First-principles data

Task: estimate the PET-OMat-S (machine-learned potential) result for ordered Hf₀.₇₅Zr₀.₂₅O₂ [No. 25].
Answer: atomic volume 11.3 Å3/atom

Q: What does DFT (PBEsol) give for NaLaZn₂Cd₂P₄ [No. 6] (uniaxial strain ε = +1% along [010])?
A: The atomic volume is 20.9 Å3/atom.